First-principles data

According to hybrid DFT (HSE06), the (100) surface of Zn2Ga2Al3 (C2/m) (22.8 Å film) has a near-Fermi-level density of states (DOS, window half-width ≈ 0.2 eV) of 0.317 states/eV per atom.
At the DFT (PBEsol) level, the CrB-type niobium monoboride(100) surface (6.6 Å thick) shows a near-Fermi-level density of states (DOS, window half-width ≈ 0.2 eV) of 0.690 states/eV per atom.
According to HSEsol, the (110) surface of Pt5Ge (C2/m) (13.4 Å film) has a near-Fermi-level density of states (DOS, window half-width ≈ 0.2 eV) of 0.528 states/eV per atom.
According to DFT (PBEsol), the (100) surface of Ir5Pt (Cmmm) (3.8 Å film) has a near-Fermi-level density of states (DOS, window half-width ≈ 0.2 eV) of 1.762 states/eV per atom.
At the WC level, a (110) film of CaHg (about 10 Å thick, with Mg for the outermost Hg) shows a near-Fermi-level density of states (DOS, window half-width ≈ 0.2 eV) of 0.810 states/eV per atom.
According to DFT (PBEsol), the SnIrLu(10-10) surface (P-62m) (12.9 Å thick) (remark: doubtful) has a near-Fermi-level density of states (DOS, window half-width ≈ 0.2 eV) of 0.613 states/eV per atom.
According to WC, Ag4Al3 (Immm) has a near-Fermi-level density of states (DOS, window half-width ≈ 0.2 eV) of 0.291 states/eV per atom.
At the mBEEF level, the SnNiSc(110) surface (F-43m) (4.3 Å thick) shows a near-Fermi-level density of states (DOS, window half-width ≈ 0.2 eV) of 1.042 states/eV per atom.